DFT results

optB88-vdW//r2SCAN+rVV10 run on bare (110) face of molybdenum, reaction CHO2* + H2 → HCOOH + H* at a full inhibitor layer of HCOOH (bound by HCOOH → CHO2* + ½ H2; 7.2 per nm²), supercell area of 1.54 nm² (remark: r2SCAN+rVV10 missed its lab check on layers' densities and losses) finished: reaction energy from the separated reactants to the adsorbed products = 0.63 eV, reaction energy including product desorption, relative to the separated reactants = 1.80 eV, gaseous product desorption energy = 1.17 eV
rev-vdW-DF2//r2SCAN+rVV10 run on methylated amorphous SiO2 (a model of SiOCH), with 2.8 Si-CH3 and 1.4 OH per nm², carrying the product of O-H* + Mo(NMe2)4 → O-Mo(NMe2)3* + HNMe2, reaction Mo(NMe2)3* + H2 → MoH(NMe2)2* + HNMe2, supercell area of 1.45 nm² (remark: not checked against measurements; a structure isn't fully relaxed; one patch of a glass that a learned potential made; the reference surface isn't in its lowest form; the reference surface relaxed to a lower form; the slab may have a lower form) finished: reaction energy from the separated reactants to the adsorbed products = 0.01 eV, reaction energy including product desorption, relative to the separated reactants = 0.78 eV, gaseous product desorption energy = 0.77 eV
r2SCAN+rVV10 run on monoclinic ZrO2(-111), hydroxylated (4.5 bridging OH per nm²), reaction [C2H5O]* + Ru(tmm)(CO)3 → [C2H5O]Ru(tmm)(CO)2* + CO (Ru(tmm)(CO)3 = tricarbonyl(trimethylenemethane)ruthenium) at a full inhibitor layer of ethanol (bound by EtOH + OH* → C2H5O* + H2O; 4.5 per nm²), supercell area of 1.33 nm² (remark: not checked against measurements) finished: reaction energy from the separated reactants to the adsorbed products = 1.34 eV, reaction energy including product desorption, relative to the separated reactants = 1.35 eV
r2SCAN+rVV10 run on bare Ru(0001), reaction Ru(tmm)(CO)3 → Ru(tmm)(CO)2* + CO* (Ru(tmm)(CO)3 = tricarbonyl(trimethylenemethane)ruthenium) at a full inhibitor layer of FC6H4NH2 (bound by FC6H4NH2 → C6H5NF* + ½ H2; 2.5 per nm²), 1.57 nm² cell (remark: not checked against measurements; the inhibitors move aside, over an unknown barrier) finished: reaction energy from the separated reactants to the adsorbed products = -1.21 eV
HSE06-D3(BJ)//r2SCAN+rVV10 run on amorphous MoO3 with 4.1 OH per nm² (a model of molybdenum's native oxide), reaction [C4H12NSi]* + Ru(tmm)(CO)3 → [C4H12NSi]Ru(tmm)(CO)2* + CO (Ru(tmm)(CO)3 = tricarbonyl(trimethylenemethane)ruthenium) at a full inhibitor layer of bis(dimethylamino)dimethylsilane (bound by SiMe2(NMe2)2 + H* → SiC4H12N* + C2H7N; 2.0 per nm²), 1.46 nm² cell (remark: not checked against measurements; one patch of a glass that a learned potential made) finished: reaction energy from the separated reactants to the adsorbed products = 0.43 eV, reaction energy including product desorption, relative to the separated reactants = 0.62 eV
r2SCAN+rVV10 run on OH-covered wurtzite CoO(0001) (5.7 bridging OH/nm²) as a model for the native oxide on Co, reaction [C4H9O3P]H* + MoCl5 → [C4H9O3P]MoCl4* + HCl at a full inhibitor layer of butylphosphonic acid (bound by BuPO3H2 → PC4H10O3* + H*; 2.8 per nm²), supercell area of 1.40 nm² (remark: not checked against measurements; a chelated product may be lower) finished: reaction energy from the separated reactants to the adsorbed products = -1.23 eV
rev-vdW-DF2//r2SCAN+rVV10 run on bare (111) face of copper, reaction Ru(PhEt)(Et-chd) → Ru(PhEt)* + Et-chd* (Ru(PhEt)(Et-chd) = (1-ethyl-1,4-cyclohexadiene)(ethylbenzene)ruthenium), supercell area of 1.48 nm² (remark: not checked against measurements) finished: reaction energy from the separated reactants to the adsorbed products = -1.41 eV
r2SCAN+rVV10 run on TiN(111) whose next N layer is entirely O, with one O in three carrying H, and with the surface product of O-H* + MoO2Br2 → O-MoO2Br* + HBr, reaction MoO2Br* + H2 → MoHOBr(OH)*, supercell area of 0.93 nm² (remark: not checked against measurements; other bonds change too; the reference surface relaxed to a lower form) finished: reaction energy from the separated reactants to the adsorbed products = 0.16 eV